Task: estimate the revTPSS result for Na2Li2SnO4 [C2/m] (remark: doubtful: it includes the strain energy of another functional's geometry).
Answer: formation energy from the elements -1.81 eV per atom

Q: What does HSE06 give for GaRh$_2$Ge [Fm$\bar{3}$m]?
A: The formation energy from the elements is -0.65 eV per atom.

Q: What does vdW-DF-C09 give for Rb$_2$SiP$_2$ [Ibam] (remark: doubtful: it includes the strain energy of another functional's geometry)?
A: The formation energy from the elements is -0.56 eV per atom.

Q: What does LDA give for ZnLiCsSe$_2$ [I$\bar{4}$m2] (remark: doubtful: it includes the strain energy of another functional's geometry)?
A: The formation energy from the elements is -1.11 eV per atom.

Q: What does r2SCAN give for GaCdSbSe [R3m]?
A: The formation energy from the elements is -0.48 eV per atom.

Task: estimate the r2SCAN+D4 result for Ga$_3$TlO$_4$Cl$_4$ [Fmm2].
Answer: formation energy from the elements -1.52 eV per atom

Task: estimate the PET-OMAD-S+D3(BJ) (machine-learned potential) result for GaInSc$_2$N$_4$ [P4mm].
Answer: formation energy from the elements -1.12 eV per atom

Task: estimate the r2SCAN result for Al$_2$Ga$_4$HgAgY$_2$ [C222].
Answer: formation energy from the elements -0.45 eV per atom

Task: estimate the r2SCAN result for VGaBa$_2$O$_6$ [Fm$\bar{3}$m].
Answer: formation energy from the elements -2.77 eV per atom

Task: estimate the PBEsol+D3 result for CdMgAsO4F [C2/c] (remark: doubtful: it includes the strain energy of another functional's geometry).
Answer: formation energy from the elements -2.03 eV per atom

Q: What does PET-OMAD-S (machine-learned potential) give for Li$_6$Cl$_2$IBr$_3$ [P1]?
A: The formation energy from the elements is -1.65 eV per atom.

Q: What does r2SCAN give for ordered AlP$_{0.75}$As$_{0.25}$ [Amm2]?
A: The formation energy from the elements is -0.71 eV per atom.

Task: estimate the rMS-RPBEl result for HfTiIr2 [Imma].
Answer: formation energy from the elements -0.89 eV per atom

Task: estimate the LDA result for MoCu2 [R-3m] (remark: doubtful: it includes the strain energy of another functional's geometry).
Answer: formation energy from the elements 0.29 eV per atom

Q: What does PET-OMAD-S (machine-learned potential) give for PtRhMoTa [Pmmm]?
A: The formation energy from the elements is -0.48 eV per atom.

Q: What does r2SCAN+SOC give for ZnNaK$_2$F$_6$ [Fm$\bar{3}$m]?
A: The formation energy from the elements is -2.63 eV per atom.

Q: What does r2SCAN give for Au$_5$W [Cmmm]?
A: The formation energy from the elements is 0.40 eV per atom.

Task: estimate the HSE06 result for Ir5Cd [P4/mmm].
Answer: formation energy from the elements 0.08 eV per atom

Q: What does PBEsol give for Mg2Cd3ZnSe6 [C222]?
A: The formation energy from the elements is -0.79 eV per atom.

Q: What does PBEsol give for In4GaP4As [I-4m2]?
A: The formation energy from the elements is -0.22 eV per atom.

Task: estimate the MS-B86bl result for Hf2Mo3Pt [R-3m].
Answer: formation energy from the elements -0.37 eV per atom

Q: What does PET-OMat-S (machine-learned potential) give for ordered Si$_{0.5}$Ge$_{0.5}$N [Pmn2$_1$]?
A: The formation energy from the elements is -0.46 eV per atom.

Q: What does HSE06 give for Zn2SnSiSbP3 [P1]?
A: The formation energy from the elements is -0.22 eV per atom.

Q: What does MS-B86bl give for Cu$_4$AuRh [F$\bar{4}$3m]?
A: The formation energy from the elements is 0.07 eV per atom.